We ran r2SCAN + SOC on TaCoRh (P63/mmc) and found that its magnetic anisotropy energy density is -2.40 MJ/m³ and its magneto-crystalline anisotropy energy E_MCA is -0.62 meV per magnetic atom. We ran r2SCAN + SOC on Fe4NiRh5 (P4/mmm) and found that its magnetic anisotropy energy density is 0.27 MJ/m³, its magneto-crystalline anisotropy energy E_MCA is 0.044 meV per magnetic atom, its magnetic anisotropy field HK is 0.39 T, its hardness parameter κ is 0.34 and its BH_max limit is 414 kJ/m³. We ran r2SCAN + SOC on V2RuIr (Immm) and found that its magnetic anisotropy energy density is 0.42 MJ/m³. When Sr2Mn2SnO8 (C2/m) is calculated with r2SCAN + SOC, the magnetic anisotropy energy density is 0.076 MJ/m³ and the magneto-crystalline anisotropy energy E_MCA is 0.041 meV per magnetic atom. When Zr5MnFe4 (P4/mmm) is calculated with r2SCAN + SOC, the magnetic anisotropy energy density is 0.19 MJ/m³ and the magneto-crystalline anisotropy energy E_MCA is 0.039 meV per magnetic atom. We ran r2SCAN + SOC on CrVS3 (R-3) and found that its magnetic anisotropy energy density is 0.053 MJ/m³ and its magneto-crystalline anisotropy energy E_MCA is 0.014 meV per magnetic atom. When MnCu4Zn (C2/m) is calculated with r2SCAN + SOC, the magnetic anisotropy energy density is 0.0079 MJ/m³ and the magneto-crystalline anisotropy energy E_MCA is 0.0036 meV per magnetic atom. We ran r2SCAN + SOC on Co3Ni3Si2 (R3m) and found that its magnetic anisotropy energy density is 0.22 MJ/m³, its magneto-crystalline anisotropy energy E_MCA is 0.023 meV per magnetic atom, its magnetic anisotropy field HK is 0.71 T, its hardness parameter κ is 0.68 and its BH_max limit is 117 kJ/m³. We ran r2SCAN + SOC on NiAs-type CrSb (P63/mmc) and found that its magnetic anisotropy energy density is 1.88 MJ/m³ and its magneto-crystalline anisotropy energy E_MCA is 0.49 meV per magnetic atom. We ran r2SCAN + SOC on Nb3Co8Pt (P3m1) and found that its magnetic anisotropy energy density is 0.39 MJ/m³, its magneto-crystalline anisotropy energy E_MCA is 0.047 meV per magnetic atom, its magnetic anisotropy field HK is 0.93 T, its hardness parameter κ is 0.67 and its BH_max limit is 219 kJ/m³. When Ni8Ga2Al (Immm) is calculated with r2SCAN + SOC, the magnetic anisotropy energy density is 0.29 MJ/m³ and the magneto-crystalline anisotropy energy E_MCA is 0.029 meV per magnetic atom. We ran r2SCAN + SOC on CaCu5-type LaNi5 (P6/mmm) and found that its magnetic anisotropy energy density is 0.021 MJ/m³ and its magneto-crystalline anisotropy energy E_MCA is 0.0022 meV per magnetic atom. When Ni6ZnGe (P-6m2) is calculated with r2SCAN + SOC, the magnetic anisotropy energy density is 0.30 MJ/m³ and the magneto-crystalline anisotropy energy E_MCA is 0.027 meV per magnetic atom. When K3Y2CrSe6 (C2/m) is calculated with r2SCAN + SOC, the magnetic anisotropy energy density is 0.0012 MJ/m³ and the magneto-crystalline anisotropy energy E_MCA is 0.0024 meV per magnetic atom. We ran r2SCAN + SOC on MoPt9Zn2 (P4/mmm) and found that its magnetic anisotropy energy density is 0.16 MJ/m³ and its magneto-crystalline anisotropy energy E_MCA is 0.18 meV per magnetic atom. We ran r2SCAN + SOC on Ti6MoFe5 (Cmmm) and found that its magnetic anisotropy energy density is 0.027 MJ/m³ and its magneto-crystalline anisotropy energy E_MCA is 0.0056 meV per magnetic atom. When Ba2CoZn4 (I4/mmm) is calculated with r2SCAN + SOC, the magnetic anisotropy energy density is 0.0025 MJ/m³ and the magneto-crystalline anisotropy energy E_MCA is 0.0030 meV per magnetic atom. We ran r2SCAN + SOC on MnPtAl (P63/mmc) and found that its magnetic anisotropy energy density is 1.03 MJ/m³, its magneto-crystalline anisotropy energy E_MCA is 0.29 meV per magnetic atom, its magnetic anisotropy field HK is 2.5 T, its hardness parameter κ is 1.10 and its BH_max limit is 214 kJ/m³. When Co8Zn (I4/mmm) is calculated with r2SCAN + SOC, the magnetic anisotropy energy density is 0.060 MJ/m³, the magneto-crystalline anisotropy energy E_MCA is 0.0046 meV per magnetic atom, the magnetic anisotropy field HK is 0.090 T, the hardness parameter κ is 0.16 and the BH_max limit is 113 kJ/m³. We ran r2SCAN + SOC on Ti3Fe2Cu (P4/mmm) and found that its magnetic anisotropy energy density is -0.067 MJ/m³ and its magneto-crystalline anisotropy energy E_MCA is -0.017 meV per magnetic atom. When Sc2CoCuSn2 (P3m1) is calculated with r2SCAN + SOC, the magnetic anisotropy energy density is 0.16 MJ/m³ and the magneto-crystalline anisotropy energy E_MCA is 0.11 meV per magnetic atom. We ran r2SCAN + SOC on Ag2FeAlO4 (P-3m1) and found that its magnetic anisotropy energy density is 0.23 MJ/m³. We ran r2SCAN + SOC on GdYF6 (P-6) and found that its magnetic anisotropy energy density is 0.17 MJ/m³ and its magneto-crystalline anisotropy energy E_MCA is 0.12 meV per magnetic atom. When V6NS2 (C2/m) is calculated with r2SCAN + SOC, the magnetic anisotropy energy density is 0.012 MJ/m³ and the magneto-crystalline anisotropy energy E_MCA is 0.0019 meV per magnetic atom. We ran r2SCAN + SOC on VS (Cmcm) and found that its magnetic anisotropy energy density is 0.028 MJ/m³ and its magneto-crystalline anisotropy energy E_MCA is 0.0055 meV per magnetic atom. When Mn3Pd2Pt3 (Cmmm) is calculated with r2SCAN + SOC, the magnetic anisotropy energy density is 0.92 MJ/m³, the magneto-crystalline anisotropy energy E_MCA is 0.23 meV per magnetic atom and the magnetic anisotropy field HK is 5.7 T. We ran r2SCAN + SOC on YCoGeH (P4/nmm) and found that its magnetic anisotropy energy density is -0.055 MJ/m³ and its magneto-crystalline anisotropy energy E_MCA is -0.019 meV per magnetic atom. When CoNi12Ge3 (P4/mmm) is calculated with r2SCAN + SOC, the magnetic anisotropy energy density is 0.21 MJ/m³, the magneto-crystalline anisotropy energy E_MCA is 0.038 meV per magnetic atom, the magnetic anisotropy field HK is 1.4 T, the hardness parameter κ is 1.38 and the BH_max limit is 27 kJ/m³. When Zr3Mn2Ga (P4/mmm) is calculated with r2SCAN + SOC, the magnetic anisotropy energy density is -0.021 MJ/m³ and the magneto-crystalline anisotropy energy E_MCA is -0.0075 meV per magnetic atom. We ran r2SCAN + SOC on CaMnCoSi2 (I-4m2) and found that its magnetic anisotropy energy density is 0.72 MJ/m³, its magneto-crystalline anisotropy energy E_MCA is 0.18 meV per magnetic atom, its magnetic anisotropy field HK is 5.0 T, its hardness parameter κ is 2.63 and its BH_max limit is 26 kJ/m³. We ran r2SCAN + SOC on Ti4CoZn (P4/mmm) and found that its magnetic anisotropy energy density is -0.048 MJ/m³ and its magneto-crystalline anisotropy energy E_MCA is -0.027 meV per magnetic atom. We ran r2SCAN + SOC on Cs2LaGdS4 (P-3m1) and found that its magnetic anisotropy energy density is 0.033 MJ/m³ and its magneto-crystalline anisotropy energy E_MCA is 0.051 meV per magnetic atom.